bilayer of WSSe (Se-W-S from the bottom) on MoSSe (Se-Mo-S from the bottom) in AbA CaC stacking, stacking sequence read from the bottom up, capital letters denote anions, lattice-matched by strain
functional: rev-vdW-DF2
remark: not checked against measurements
vacuum-aligned VBM (upper-side vacuum): -5.930 eV
CB edge position vs. top vacuum level: -5.133 eV

α-quartz silica, H interstitial adjacent to a substitutional B impurity at the Si site, charge +1, spin 1/2, about C1 symmetry, nucleus: Si with 4 O at 1.59 to 1.71 Å, 1.71 Å from the atom with the most spin
functional: r2SCAN on HSE06 geometries
remark: HSE06, which gave the structure, may spread the hole too far; the isotropic part lacks core polarization
Si-29 contact hyperfine constant: 21.1 MHz
axial component b of the ²⁹Si hyperfine tensor (A∥ = a + 2b): -0.29 MHz

polar orthorhombic (Pca21) Hf0.5Zr0.5O2 with Y on 6.25% of the cation sites and compensating vacancies on 1.56% of the O sites, (001) film at +1% biaxial strain, one quasi-random Hf15Zr15Y2O63 cell, single domain, axis 1 the long one and 3 along the polarization as counted from fluorite
functional: LDA
remark: not checked against measurements
effective d33 of a film clamped by its substrate, along the film normal: -4.87 pm/V

thermal ALD of NbSi2 on its own Si-terminated (10-12) face with Nb(N(CH3)2)5 in the first half-cycle and SiH3N(CH3)2 in the second, doses: 10 Pa for 2 s then 100 Pa for 10 s, with 5 s purges
functional: a mean-field microkinetic model on rev-vdW-DF2 (worse than guessing on published processes)
remark: this model missed its lab check; growth from the precursor alone may be false; the model has no sink for the precursor's carbon, so any that stays limits growth; saturation is unsure, as dense layers rebuild the surface; no growth of NbSi2, with solid C favoured; that may be false, as this functional puts deposition too far uphill; not yet steady
net areal density of Nb atoms added per cycle at 400 °C: 0.0093 atoms/nm²
net areal density of Si atoms added per cycle at 400 °C: 0.019 atoms/nm²